With rev-vdW-DF2, we obtain for SiMe2(NMe2)2 adsorbed on bare Rh(111) (1.01 intact molecules per nm²) a shortest bond from adsorbate N to surface Rh of 2.26 Å.

Calculations on c-Ge (Fd-3m) at a substitutional Tl doping level of 6.8×10²⁰ cm⁻³ (atomic fraction 1.56%) (periodically repeated neutral dopants, lattice constants fixed at the undoped r2SCAN values) with r2SCAN yield an average linear lattice strain if the cell were allowed to relax of 0.301 % and a (Δa/a)/N_dopant of 4.40 Å³.